Computed values

Formula  Space group  Case  Method  Volume [Å³/atom]
barium lead tin oxide (BaPbSn2O6)  I4mm, tetragonal  -  PBEsol  13.9
hafnium zirconium titanium nitride (HfZrTiN3)  P3m1, trigonal  -  r²SCAN  11.1
Li2Ga5 intermetallic  P4/mbm, tetragonal  -  PBEsol  16.4
Pb3Se2Te  C2/m, monoclinic  biaxial ε_∥ = +2%, (001) plane  GFN1-xTB (tight binding)  27.7